Computed values

the reaction HCOOH* → COOH* + H* on Ru(0001) precovered with 1.9 (EtCp) per nm², 1.59 nm² cell by harmonic transition-state theory on optB88-vdW//rev-vdW-DF2 (remark: the same calculation in rev-vdW-DF2 missed its lab check on clean surfaces' barriers) → base-10 logarithm of the forward reaction rate constant in s⁻¹ at 200 °C 8.9, base-10 logarithm of the forward reaction rate constant in s⁻¹ at 300 °C 9.6, base-10 logarithm of the forward reaction rate constant in s⁻¹ at 400 °C 10.0, log10 of the reverse reaction rate per site in s⁻¹ at unit coverages and 300 °C 3.1